| formula | symmetry | system | method | remark | result |
|---|---|---|---|---|---|
| ordered Zr<sub>0.5</sub>Ti<sub>0.5</sub>C | #123 | 1 + 1 superlattice | r2SCAN | - | average DOS within approximately ±0.4 eV of the Fermi level 0.146 states/eV per atom; isotropically averaged Drude plasma energy 3.329 eV; ab-plane unscreened plasma frequency 3.280 eV; Drude ħω_p (c-axis component) 3.425 eV; ρ<sub>0λ</sub> averaged over transport directions 28.36 10⁻¹⁶ Ω m²; basal-plane resistivity scaling figure of merit (ρ<sub>0λ</sub>) 29.67 10⁻¹⁶ Ω m² |
| hexagonal niobium diboride | - | - | vdW-DF-C09 | doubtful | average DOS within approximately ±0.4 eV of the Fermi level 0.322 states/eV per atom |
| ordered Zr<sub>0.5</sub>Ti<sub>0.5</sub>N | #123 | 1 + 1 superlattice | PBE | - | average DOS within approximately ±0.4 eV of the Fermi level 0.434 states/eV per atom; isotropically averaged Drude plasma energy 7.561 eV; ab-plane unscreened plasma frequency 7.554 eV; Drude ħω_p (c-axis component) 7.573 eV; ρ<sub>0λ</sub> averaged over transport directions 6.515 10⁻¹⁶ Ω m²; basal-plane resistivity scaling figure of merit (ρ<sub>0λ</sub>) 6.573 10⁻¹⁶ Ω m² |
| ordered Hf<sub>0.5</sub>Ti<sub>0.5</sub>N | #123 | 1 + 1 superlattice | PBEsol | - | average DOS within approximately ±0.4 eV of the Fermi level 0.397 states/eV per atom; isotropically averaged Drude plasma energy 7.989 eV; ab-plane unscreened plasma frequency 7.988 eV; Drude ħω_p (c-axis component) 7.992 eV; ρ<sub>0λ</sub> averaged over transport directions 6.245 10⁻¹⁶ Ω m²; basal-plane resistivity scaling figure of merit (ρ<sub>0λ</sub>) 6.312 10⁻¹⁶ Ω m² |